DFT results

* tetragonal Ag1 Pd2 V1 (P4/mmm): r²SCAN+rVV10 V/N 14.8 Å3/atom